DFT results

According to r2SCAN meta-GGA, an O atom (bonded to 1 Ga and 2 Zn at 1.84 to 1.91 Å) (the lower in coupling of 2 such) in amorphous InGaZnO4 with a low mass density of 5.53 g cm⁻³ (melt-quench model no. 3, without defects) (remark: such values missed their lab check; a learned potential made the glass) has an oxygen-17 quadrupolar coupling C_Q of 4.76 MHz and an EFG asymmetry parameter η of 0.73.